Simulation summary

When monoclinic potassium cobalt palladium oxide (K2Co3PdO6) (C2/m) is calculated with PBE+U, the net moment is 0.2 μB/atom.
We ran CHGNet 0.3.0+D3(BJ) (machine-learned potential) on Sr2SnTiO6 (P4/mmm) and found that its volume is 13 Å³/atom.
We ran GGA-PBE on orthorhombic GeSiO4 (Cmmm) (at the lattice parameters of SnSiO4) and found that its hole mass (harmonic mean over directions) is 1.486 m_e.
We ran GGA-PBEsol on Ba2LaNbO6 (C2/m) (+1.5% biaxial strain in the (010) plane) and found that its energy relative to the unstrained cell is 4.597 meV/atom and its mean in-plane stress, positive in tension is 3.212 GPa.
We ran GGA-PBEsol on trigonal scandium aluminum phosphide (ScAlP2) (P3m1) and found that its volume is 23 Å³/atom.
When Pb2ZrTiO6 (I4/m) (+3% biaxial strain in the (001) plane, other dimensions held) is calculated with GGA-PBEsol (remark: doubtful), the mean electron mass is 0.82 m_e.
We ran MACE-MPA-0 (machine-learned potential) on tetragonal barium zirconium titanium oxide (Ba2ZrTiO6) (P4/mmm) (initial symmetry Pmm2) and found that its energy of formation is -3.3 eV/atom.
We ran GGA-PBEsol on cooperite (platinum monosulfide) (+3% biaxial strain parallel to (100), zero out-of-plane strain) and found that its mean distance to the nearest neighbour is 2.352 Å, its shortest distance from Pt to its first shell of neighbours is 2.348 Å and its longest distance from Pt to its first shell of neighbours is 2.364 Å.
When Na3GaO3 (C2/m) is calculated with GGA-PBEsol (remark: without LO-TO splitting), the top optical phonon is 671 cm-1.
We ran LDA on hexagonal tungsten molybdenum nitride (WMo2N3) (P-6m2) (-2% axial strain in the [0001] direction) and found that its density of states within about 0.4 eV of the Fermi level is 0.436 states/eV per atom.
When tetragonal V3PdZn8 intermetallic (P4/mmm) is calculated with LDA (remark: not the ground state), the net moment is 0.1 μB/atom.
When rock-salt NaF (Fm-3m) is calculated with HSE, the computed band gap is 8.7 eV. Measurements on NaF (Fm-3m) find a band gap of 11.5 eV (approximate value).
We ran RPBE on orthorhombic Tl4ClBr3 (Cmmm) and found that its computed band gap is 2.2 eV.
We ran HSE06@PBE on Cd2SSe (Pm) (-1.5% uniaxial strain along [100], other dimensions held) and found that its computed band gap is 1.6 eV.
When low quartz (silicon dioxide) (biaxially strained by -0.5% in the (0001) plane) is calculated with LAK, the energy relative to the unstrained cell is 0.467 meV/atom and the mean in-plane stress, positive in tension is -0.504 GPa.
When rhombohedral AlCo intermetallic (R-3m) is calculated with GGA-PBE, the volume is 12 Å³/atom.